Q: What does r2SCAN with HSE06 band edges give for IrPTe (Pbca)?
A: The p-type doping limit above the VBM is 0.27 eV and the n-type pinning energy below the conduction band minimum is -0.01 eV.

Task: estimate the r2SCAN with HSE06 band edges result for La(CN2)Cl (P21/m).
Answer: p-type doping limit above the VBM 2.03 eV and n-type pinning energy below the conduction band minimum 0.51 eV

Task: estimate the r2SCAN with HSE06 band edges result for Dy2O3 (Ia-3).
Answer: p-type doping limit above the VBM 0.58 eV and n-type pinning energy below the conduction band minimum -0.07 eV

Q: What does r2SCAN+rVV10 with HSE06 band edges give for ordered Mg0.5Cd0.5Se (R3m)?
A: The p-type doping limit above the VBM is 0.03 eV and the n-type pinning energy below the conduction band minimum is -0.52 eV.

Q: What does r2SCAN+rVV10 with HSE06 band edges give for ordered MoSe1.5S0.5 (P3m1)?
A: The p-type doping limit above the VBM is -1.36 eV and the n-type pinning energy below the conduction band minimum is -1.08 eV.

Q: What does r2SCAN with HSE06 band edges give for CdNaAs (Pnma)?
A: The p-type doping limit above the VBM is -0.72 eV and the n-type pinning energy below the conduction band minimum is -0.75 eV.

Q: What does r2SCAN with HSE06 band edges give for AlIrFeTi (F-43m)?
A: The p-type doping limit above the VBM is -0.08 eV and the n-type pinning energy below the conduction band minimum is 0.71 eV.

Task: estimate the r2SCAN+rVV10 with HSE06 band edges result for B3 MgSe.
Answer: p-type doping limit above the VBM 0.36 eV and n-type pinning energy below the conduction band minimum -0.71 eV